{"compound": "tetragonal Ba8Mn4Ta2Sb2O23", "space_group": "No. 119", "method": "DFT-r2SCAN", "largest site-resolved magnetic moment [μ_B]": 3.78, "net magnetization [T]": 0.00, "abs((N_↑ − N_↓)/(N_↑ + N_↓)) at EF [%]": 0.00, "energy of the lowest non-ferromagnetic order relative to the ferromagnetic state [meV per magnetic atom]": -6.5}
{"compound": "orthorhombic Mg3O2S", "space_group": "No. 26", "method": "r²SCAN+rVV10", "volume [Å^3/atom]": 14}
{"compound": "Ba3FeTiN4", "space_group": "P4/nmm", "method": "DFT-r2SCAN", "remark": "the magnetic order is undecided", "largest site-resolved magnetic moment [μ_B]": 1.96, "net magnetization [T]": 0.00, "abs((N_↑ − N_↓)/(N_↑ + N_↓)) at EF [%]": 0.00, "energy of the lowest non-ferromagnetic order relative to the ferromagnetic state [meV per magnetic atom]": -1}
{"compound": "SrInAlO4", "space_group": "P4122", "method": "DFT-r2SCAN", "magnetic moment per atom [μ_B/atom]": 0.0}
{"compound": "monoclinic MgGaAlSnAs4", "space_group": "No. 7", "method": "r²SCAN+rVV10", "D_calc [g/cm^3]": 4.51, "energy relative to competing phases [meV atom⁻¹]": 18, "atomisation energy per atom [eV/atom]": 3.48}
{"compound": "LaY2GaO6", "space_group": "P21", "method": "DFT-r2SCAN", "formation energy per atom [eV/atom]": -3.3}
{"compound": "tetragonal Ag2ZnGeTe4", "space_group": "No. 121", "method": "r²SCAN+rVV10", "elastic shear modulus [GPa]": 15, "modulus of elasticity [GPa]": 42}
{"compound": "Au2Ga3Al", "space_group": "P4/nmm", "method": "DFT-r2SCAN", "volume [Å^3/atom]": 19}